Compound; Space group; Theory; Remark; net spin moment [μ_B/atom]
Pb2FeReO6; Imma; r2SCAN+U; -; 0.00
EuSi(PO4)2; R-3; r²SCAN; the magnetic order is undecided; 0.58
BaHg2; P6/mmm; r²SCAN; -; 0.00
ordered W0.25Mo0.75Si2; C222; r²SCAN; -; 0.00
Th2MgC2Cl2; R-3m; r2SCAN+rVV10; -; 0.00
C2N4S2; P2_1/c; r2SCAN+D4; -; 0.00
Ra2ThO4; P2_1/c; HSE06; -; 0.00
AuInBr4; C2/c; PBE; -; 0.00